HSE06 ΔSCF run on SiO2 with an underlying Si3N4 layer, N atom (bonded to 2 Si at 1.67 to 1.73 Å and 1 Al at 1.85 Å; bonded to the added Al; 2.9 Å into the amorphous Si3N4 from the interface) at a Si dangling bond (backed by three N) with Al in place of the Si (charge -3; spin moment 1 μB; 2.1 Å into the amorphous Si3N4 from the interface) in a stack (remark: atoms' shifts narrowly missed their lab check; one small model of the interface; the mean of any spin-split line) finished: N 1s CLS vs. mean BE inside defect-free a-Si3N4 = -2.87 eV
r²SCAN+rVV10 run on bare Si0.25Ge0.75(001)-2×1, band of the rock of PH2 bonded to Si (one mode per cell) at the reacting site after the step PH3(g) → PH2* + H* (at the two atoms of one dimer (bare Si and bare Si)), A_cell = 2.5 nm² (remark: not checked against measurements; the product may have lower forms) finished: IR intensity per cell with the field normal to the surface = 1.6 km/mol
rev-vdW-DF2 run on bare (111)-oriented nickel surface, ordered monolayer of the thiol C11H25NS (R-SH → RS* + ½ H2, R = 11-aminoundecyl) (remark: this kind of calculation missed its lab check) finished: grafting density giving the lowest per-molecule energy (of 3.85, 4.81 and 5.5) = 5.50 molecules/nm²
r2SCAN run on amorphous Ga-Zn oxide (Ga:Zn = 1:5), Ga atom (bonded to 4 O; 3.83 Å from the defect) at interstitial H (charge +1; as a hydroxyl; nearest metals Zn at 2.4 Å, Zn at 2.5 Å, Zn at 2.6 Å, Zn at 2.8 Å and Zn at 2.8 Å) (remark: such values missed their lab check; a learned potential made the glass; the sign means little, as η is near 1) finished: ⁷¹Ga quadrupole coupling C_Q (eQV_zz/h) = -17.3 MHz, quadrupolar asymmetry parameter ηQ = 0.99
HSE06 on r²SCAN geometries run on amorphous In-Ga-Zn-O (In:Ga:Zn = 2:1:3), H atom (of a hydroxyl; nearest O at 0.971 and 2.03 Å; its O has Zn at 2.01 Å (which has 5 O), Zn at 2.01 Å (4 O), Zn at 2.02 Å (4 O)) at interstitial H (charge +1; as a hydroxyl; nearest metals Zn at 2.2 Å, Zn at 2.4 Å, Zn at 2.4 Å, Zn at 2.5 Å and Zn at 3.2 Å) (remark: such values missed their lab check, which had only other elements; a learned potential made the glass; includes a lasting rearrangement of the glass) finished: NQCC C_Q for ²H = 0.282 MHz, quadrupolar asymmetry parameter ηQ = 0.02
r²SCAN+rVV10 run on Al2 cluster adsorbed on clean GaN(10-10), most stable configuration found, no reaction with the surface (remark: this method missed its lab check; the intact adatom is only metastable) finished: energy gain per atom on clustering of isolated adatoms (positive if clustering is favourable) = 0.31 eV, energy cost of splitting off one atom as an isolated adatom = 0.62 eV
PBEsol run on α-cristobalite SiO2(101) with a single-silanol density of 4.9 nm⁻², band of the antisymmetric C-H stretch of CH3 bonded to Si (4 modes per cell) at the reacting site after the step O-H* + SiMe3(OEt) → O-SiMe2(OEt)* + CH4, A_cell = 1.6 nm² (remark: such values missed their lab check in r2SCAN+rVV10; the product may have lower forms) finished: harmonic freq. (intensity-weighted avg.) = 3043 cm⁻¹
LDA run on Ruddlesden-Popper phase Ba5Sn4O13, zero-stress geometry, space group I4/mmm, axes from the ideal Ruddlesden-Popper cell, a ≤ b, one domain, T = 0 K, clamped lattice finished: static relative permittivity along the a axis = 20.6, εb(0) = 20.6, total (ionic + electronic) dielectric constant in the c direction = 16.9
r²SCAN+rVV10 run on (100)-oriented Si0.5Ge0.5 with a 2×1 surface whose dimer atoms each carry one H, etch step (*Ge)(*Si)Ge(OH)2 + H2O(g) + H2O(g) → (*Si)Ge(OH)3 + *GeH + H2O(g) (H2O breaking the Ge-Ge back bond, with a second H2O as the proton's relay; once the site has reacted with 1 H2O), at the Ge that loses its 2.44 Å bond, starting from O at 1.79 and 1.80 Å, Si at 2.40 Å and Ge at 2.44 Å, 1.22 nm² surface cell (remark: one random arrangement of the alloy) finished: Ge-O distance at the transition state (a bond that the reaction forms) = 1.84 Å, O-H distance at the transition state (a bond that the reaction forms) = 1.03 Å, Ge-H distance at the transition state (a bond that the reaction forms) = 1.87 Å, O···H distance in the TS, shorter of the two bonds that break = 1.22 Å, O-H bond length at the saddle point, longer of two broken bonds = 1.54 Å, TS bond distance of the Ge–Ge bond cleaved in the reaction = 3.68 Å
ωB97X-D3(BJ) run on the gas-phase protolysis GaF3 + (CH3)2NNH2 → Ga(CH3N(CH3)NH)F2 + HF finished: ΔrS(298 K, 1 bar) = -18.6 J/(mol K), ZPE contribution to the enthalpy of reaction = -9.3 kJ/mol
scalar-relativistic PBE0 run on isolated system of one neutral rhenium atom and one neutral osmium atom, lowest state found, impact parameter b = 0, vs. Ecm (remark: not checked against measurements; lacks spin-orbit coupling, which matters here) finished: minimum interatomic separation R_min in a collision at 1 eV = 1.729 Å, minimum interatomic separation R_min in a collision at 3 eV = 1.680 Å, minimum interatomic separation R_min in a collision at 10 eV = 1.572 Å, minimum interatomic separation R_min in a collision at 30 eV = 1.416 Å, minimum interatomic separation R_min in a collision at 100 eV = 1.203 Å
r2SCAN run on P42/nmc tetragonal polymorph of HfO2 with 1.56% of the anion sites substituted by N and 1.56% by H, supercell of Hf32O62NH, σij = 0 for all components (remark: the same calculation in r2SCAN+rVV10 missed its lab check; functionals disagree widely) finished: average low-frequency dielectric constant at constant strain = 114.7, ε_min^S (static, smallest principal value) = 17.9, intermediate principal component of the static permittivity tensor (clamped) = 129.4, ε_max^S (static, largest principal value) = 196.7
r²SCAN+rVV10 run on CH4/Si(111):F, with each top-layer Si bonded to a single F, undissociated, 0.87 molecules/nm² (remark: an idealized termination) finished: net charge of the adsorbed species by Bader partitioning = 0.01 e, adsorbate-induced shift of the vacuum level = -0.01 eV
r²SCAN+rVV10 on rev-vdW-DF2 geometries run on bare Cu(110), ordered monolayer of the phosphonic acid C8H19O3P (R-PO(OH)2 → RPO3H* + ½ H2, R = octyl), 3.19 molecules per nm², 2 per cell (remark: this kind of calculation missed its lab check; such changes were mostly too negative; a thicker slab binds a little more weakly) finished: work function change upon coating = -1.12 eV
rev-vdW-DF2//r²SCAN+rVV10 run on Si2Cl6 on a fluorinated rutile SnO2(110) slab with 4.7 terminal and 4.7 bridging F per square nanometre, undissociated, 0.78 molecules/nm² (remark: not checked against measurements; depends on the slab's thickness; at best metastable, as a reacted form is lower in r2SCAN+rVV10) finished: adsorbate binding energy Eb (more negative = stronger binding) = -0.48 eV
rev-vdW-DF2 run on CH2OH adsorbed on Mo(321) precovered with 10.8 F per nm², 1.11 nm² cell (remark: this method missed its lab check on clean surfaces) finished: formation energy w.r.t. CH4(g) + H2O(g) + H2(g) = 1.38 eV, ΔΔE_ads vs. clean surface (positive = weaker binding) = 1.08 eV
PBEsol on HSE06 geometries run on monoclinic HfO2 in P21/c, C on O's site next to Y on Hf's site, charge 0, spin 1/2, on the O site with 3 Hf at a mean 2.08 Å, about C1 symmetry, nucleus: O with 3 Hf at 2.06 to 2.09 Å, 2.76 Å from the atom with the most spin finished: a_iso(¹⁷O) = -11.1 MHz, ¹⁷O anisotropic hfi parameter (A∥ − a)/2 = -5.05 MHz, ¹⁷O nuclear quadrupole coupling e²Qq/h = -0.71 MHz, local spin population from Voronoi analysis = 0.034 electrons
optB88-vdW//rev-vdW-DF2 run on splitting of surface-bound HCOOH into surface-bound COOH and H on the rhodium (211) surface already carrying 1.7 cyclopentadienyl ligands per square nanometer, lateral cell area: 1.78 nm² (remark: not checked against measurements; the search may have missed a lower arrangement of the layer) finished: reaction energy with each species adsorbed separately = -0.65 eV
a collision-limit estimate on ωB97M-V//PBE0-D3(BJ) run on gas-phase reaction TiPh(OMe)3 → Ti(OMe)3 + Ph (remark: not checked against measurements) finished: log10 k∞ (s⁻¹), upper bound, 200 °C = -10.5, log10 k∞ (s⁻¹), upper bound, 300 °C = -5.3, log10 k∞ (s⁻¹), upper bound, 400 °C = -1.6
r²SCAN+rVV10//rev-vdW-DF2 run on SiHI2 adsorbed on a silicon-terminated TaSi2(10-12) slab precovered with 9.2 chlorine atoms per nm², lateral cell area: 1.53 nm² (remark: the same calculation in rev-vdW-DF2 missed its lab check on clean surfaces; the surface itself rearranges; the layer rearranges into a higher form than its reference, and a lower one may exist; the layer has a lower arrangement that the search missed; may include a further rebuilding of the surface; the layer is metastable) finished: formation energy w.r.t. HI(g) + SiH4(g) + H2(g) = -0.83 eV
r²SCAN on HSE06 geometries run on 3C-SiC in F-43m, substitutional copper on the silicon site (Cu_Si), 3C polytype, charge -2, spin 1/2, about C1 symmetry, nucleus: C with 3 Si at 1.80 to 1.82 Å and 1 Cu at 2.04 Å, 2.04 Å from the atom with the most spin (remark: in a test radical the isotropic part was over 25% off the all-electron value) finished: A_iso(¹³C) = 13.7 MHz, ¹³C anisotropic hyperfine parameter b (A∥ = a + 2b) = 6.39 MHz
r²SCAN+rVV10 run on bare (0001)-oriented ruthenium surface, surface Ru atom (bonded to 9 Ru, and to Br of the adsorbate; level with the adsorbate-free surface's top heavy atom; one of 3 alike) beside intact adsorbed SiBr4, 0.99 nm⁻² coverage (remark: at best metastable, as a reacted form is lower) finished: minimum bond distance r_min(Ru–Ru) = 2.58 Å, longest Ru–Ru bond length = 2.76 Å, interatomic distance of the Ru-Br bond (substrate to adsorbate) = 2.62 Å
LDA run on wurtzite Al0.75Sc0.25N co-doped with Mg (8.33% of cation sites) and Si (8.33% of cation sites), 0 GPa, one Al28Sc12Si4Mg4N48 quasirandom supercell, lowest of the unconstrained ferroelectric switching paths found, 48 formula units (remark: not checked against measurements) finished: ferroelectric switching energy barrier = 61.2 meV per formula unit
harmonic transition-state theory on r²SCAN+rVV10//rev-vdW-DF2 run on reaction AlH(Cp)* → AlH* + (Cp)* on Al/Ir-terminated IrAl(110) (remark: the same calculation in rev-vdW-DF2 missed its lab check on barriers; an adsorbate's ring lies on the surface, and has nearly left its metal; only an estimate, as no saddle converged) finished: log10 of the forward rate coefficient in s⁻¹ at 200 °C = 4.3, log10 of the forward rate coefficient in s⁻¹ at 300 °C = 5.9, log10 of the forward rate coefficient in s⁻¹ at 400 °C = 7.1